{"compound": "orthorhombic Sn2Ir3O10", "space_group": "No. 65", "method": "r2SCAN meta-GGA", "remark": "the magnetic order is undecided", "largest atomic moment [μB]": 0.17, "magnetisation [T]": 0.00, "size of the spin polarisation at Fermi level [%]": 0.00, "lead of parallel spins over the best other order [meV per magnetic atom]": -1}
{"compound": "trigonal MnAuF9", "space_group": "No. 147", "method": "r²SCAN+rVV10", "remark": "the magnetic order is undecided", "largest atomic moment [μB]": 2.25, "magnetisation [T]": 0.00, "lead of parallel spins over the best other order [meV per magnetic atom]": -0.3}